With PET-OMat-S (machine-learned potential), we obtain for the LiBaGaP2(001) surface (C2/m, no. 12) (8.3 Å thick layer) a surface energy σ of 0.37 J/m^2.
With EAM (force field), we obtain for the MoPt2(110) surface (Immm, no. 71) (11.3 Å thick layer) a surface energy σ of 2.06 J/m^2.
Calculations on BaCa2Zn2Ga2 (R-3m, no. 166) with DFT-r2SCAN yield an electronic density of states near the Fermi level (within about 0.2 eV) of 0.395 states/eV per atom.
Calculations on the Y3Pt2Ni(010) surface (P21/m, no. 11) (8.7 Å thick layer) with DFT-r2SCAN yield an electronic density of states near the Fermi level (within about 0.2 eV) of 0.622 states/eV per atom.
Calculations on Ag2HgSI2 (Cmc21, no. 36) with PET-OMat-S (machine-learned potential) yield a G_Hill of 6.23 GPa, an isotropic Young's modulus in the Voigt–Reuss–Hill (VRH) scheme of 16.95 GPa, a Poisson's ratio (Voigt–Reuss–Hill average) of 0.360, an aggregate compressional wave velocity VP of 2.200 km/s, a S-wave velocity of the polycrystalline material of 1.027 km/s and a ΘD (elastic) of 107.4 K.
Calculations on K3Ag3Sb2 (R-3m, no. 166) with DFT-r2SCAN yield an a-axis length of 6.150 Å and a c lattice constant of 22.79 Å.
Calculations on a substitutional Au impurity at the Hg site in ordered Hg0.25Zn0.75O (Pmn21, no. 31) (1-in-4 replacement) with DFT-HSE06 yield a computed width of the largest electronic gap close to EF of 0.952 eV, a computed energy gap between occupied and unoccupied states of 0.952 eV, a net spin magnetic moment per cell of 1 Bohr magnetons and a largest local magnetic moment (spin contribution) of 0.351 Bohr magnetons.
With HSEsol, we obtain for Ti4Mn4Co4SnGe3 (P-43m, no. 215) (remark: doubtful: it includes the strain energy of another functional's geometry) an excess enthalpy over a mechanical mixture of F-43m TiMnCoGe and F-43m TiMnCoSn of 17.49 meV atom⁻¹.
With DFT-r2SCAN, we obtain for neutral antisite Zn on the Ga sublattice in RuPdZnGa (F-43m, no. 216) (32-site supercell) an electronic density of states near the Fermi level (within about 0.4 eV) of 0.379 states/eV per atom.
Calculations on the Cd2ZnS2Te(010) surface (Cm, no. 8) (6.2 Å thick layer) with DFT (LDA) (remark: doubtful: it includes the strain energy of another functional's geometry) yield a surface energy σ of 0.45 J/m^2.
Calculations on the Ta5Mn4Fe(110) surface (P4/mmm, no. 123) (6.4 Å thick layer) with HISS (remark: doubtful: the cells may be in different spin or electronic states, so their differences needn't come from the stated change) yield a net spin moment of 0.79 μB/atom.
Calculations on the BaZrO3(10-10) surface (R-3c, no. 167) (3.4 Å thick layer) with DFT-PBEsol yield an IP of 5.59 eV.